{"compound": "Co(0001) (clean surface)", "system": "(2,4-dimethylpentadienyl)(ethylcyclopentadienyl)ruthenium adsorbed, 0.84 nm² cell", "method": "transition-state theory on rev-vdW-DF2//r²SCAN+rVV10", "remark": "this method missed its lab check on desorption; a lower, reacted state exists", "Arrhenius activation energy for molecular desorption (250 °C) [eV]": 0.95, "log10 of the molecular desorption rate constant in s⁻¹ at 150 °C": 6.3, "log10 of the molecular desorption rate constant in s⁻¹ at 250 °C": 8.4, "log10 of the molecular desorption rate constant in s⁻¹ at 350 °C": 9.9, "log10 of the molecular desorption rate constant in s⁻¹ at 450 °C": 10.9}
{"compound": "buckled-dimer p(2×2) phase of the clean (100) face of germanium", "system": "Si3H8 adsorbed, 1.28 nm² cell", "method": "transition-state theory on HSE06-D3(BJ)//r²SCAN+rVV10", "remark": "not checked against measurements", "Arrhenius activation energy for molecular desorption (250 °C) [eV]": 1.04, "log10 of the molecular desorption rate constant in s⁻¹ at 150 °C": 5.9, "log10 of the molecular desorption rate constant in s⁻¹ at 250 °C": 8.3, "log10 of the molecular desorption rate constant in s⁻¹ at 350 °C": 9.9, "log10 of the molecular desorption rate constant in s⁻¹ at 450 °C": 11.0}
{"compound": "Ru(0001) (clean surface)", "system": "bis(hexafluoroacetylacetonato)copper adsorbed on a full inhibitor layer of (dimethylamino)trimethylsilane (bound by SiMe3(NMe2) → SiC5H14N* + ½ H2; 1.9 per nm²), less one molecule per cell,, 1.57 nm² cell", "method": "transition-state theory on r²SCAN+rVV10", "remark": "not checked against measurements; with estimated vibrations", "Arrhenius activation energy for molecular desorption (250 °C) [eV]": 3.76, "log10 of the desorption prefactor of the molecularly adsorbed species in s⁻¹ at 250 °C": 21.3, "log10 of the molecular desorption rate constant in s⁻¹ at 150 °C": -23.5, "log10 of the molecular desorption rate constant in s⁻¹ at 250 °C": -14.9, "log10 of the molecular desorption rate constant in s⁻¹ at 350 °C": -9.1}
{"compound": "amorphous Al2O3 with 7.2 OH per nm²", "system": "MoCl5 adsorbed on a full inhibitor layer of octylphosphonic acid (bound by OctPO3H2 → OctPO3H2*; 4.5 per nm²), less one molecule per cell,, 1.11 nm² cell", "method": "transition-state theory on HSE06-D3(BJ)//r²SCAN+rVV10", "remark": "not checked against measurements; one patch of a glass that a learned potential made; the reference layer relaxed to a lower form; the slab has a lower form; with estimated vibrations", "Arrhenius activation energy for molecular desorption (400 °C) [eV]": 0.96, "log10 of the molecular desorption rate constant in s⁻¹ at 250 °C": 7.2, "log10 of the molecular desorption rate constant in s⁻¹ at 400 °C": 9.3, "log10 of the molecular desorption rate constant in s⁻¹ at 550 °C": 10.6}
{"compound": "amorphous HfO2 with 6.7 OH per nm²", "system": "butylsilane adsorbed, 1.19 nm² cell", "method": "transition-state theory on ωB97M-V//r²SCAN+rVV10", "remark": "not checked against measurements; one patch of a glass that a learned potential made", "Arrhenius activation energy for molecular desorption (250 °C) [eV]": 0.83, "log10 of the molecular desorption rate constant in s⁻¹ at 150 °C": 7.3, "log10 of the molecular desorption rate constant in s⁻¹ at 250 °C": 9.3, "log10 of the molecular desorption rate constant in s⁻¹ at 350 °C": 10.5, "log10 of the molecular desorption rate constant in s⁻¹ at 450 °C": 11.4}
{"compound": "Mo native oxide, modeled as a-MoO3 with 4.1 OH/nm²", "system": "HfCl4 adsorbed on a full inhibitor layer of pyridine (bound by pyridine → C5H4N* + H*; 2.0 per nm²), less one molecule per cell,, 1.46 nm² cell", "method": "transition-state theory on rev-vdW-DF2//r²SCAN+rVV10", "remark": "not checked against measurements; a better pose may have been missed; one patch of a glass that a learned potential made; with estimated vibrations", "Arrhenius activation energy for molecular desorption (250 °C) [eV]": 1.53, "log10 of the molecular desorption rate constant in s⁻¹ at 150 °C": 0.1, "log10 of the molecular desorption rate constant in s⁻¹ at 250 °C": 3.6, "log10 of the molecular desorption rate constant in s⁻¹ at 350 °C": 5.9}
{"compound": "W(110) (clean surface)", "system": "H2O adsorbed on a full inhibitor layer of butyltrihydroxysilane (bound by Si(nBu)(OH)3 → SiC4H11O3* + ½ H2; 5.4 per nm²), 1.48 nm² cell", "method": "transition-state theory on optB88-vdW//r²SCAN+rVV10", "remark": "r2SCAN+rVV10 missed its lab check on layers' densities and losses; includes a rearrangement of the surface", "Arrhenius activation energy for molecular desorption (250 °C) [eV]": 0.63, "log10 of the molecular desorption rate constant in s⁻¹ at 150 °C": 9.4, "log10 of the molecular desorption rate constant in s⁻¹ at 250 °C": 10.8, "log10 of the molecular desorption rate constant in s⁻¹ at 350 °C": 11.8, "log10 of the molecular desorption rate constant in s⁻¹ at 450 °C": 12.5}
{"compound": "pristine Si–Co–Si trilayer-terminated CoSi2(111)", "system": "tetrakis(dimethylamido)hafnium adsorbed on a full inhibitor layer of aniline (bound by aniline → C6H6N* + H*; 3.6 per nm²), less one molecule per cell,, 1.10 nm² cell", "method": "transition-state theory on optB88-vdW//r²SCAN+rVV10", "remark": "not checked against measurements; with estimated vibrations", "Arrhenius activation energy for molecular desorption (250 °C) [eV]": 1.10, "log10 of the molecular desorption rate constant in s⁻¹ at 150 °C": 6.0, "log10 of the molecular desorption rate constant in s⁻¹ at 250 °C": 8.5, "log10 of the molecular desorption rate constant in s⁻¹ at 350 °C": 10.2}